Computed values

Formula, Symmetry, System, Method, Cell volume per atom [Å3/atom]
Ga2NP, Pmn21, -, PET-OMAD-S (machine-learned potential), 15.2
Mg7S2Se2Te3, R3m, -1.5% biaxial strain in the (11-20) plane, DFT-HSE06, 27.7
ZrTi5O8, Cmmm, -, OFR2, 10.2
Ge13C, Imm2, -, DFT-PBEsol, 21.0
SrAuIn3, I4mm, -, DFT-r2SCAN, 26.4
Sr4In2Hg6Sn3Ge5, Fmm2, -, DFT-HSE06, 26.5
Y2Cu2S, P-6m2, -, DFT-r2SCAN, 20.5
BaLaAlO4, I4mm, -, ωB97X, 13.8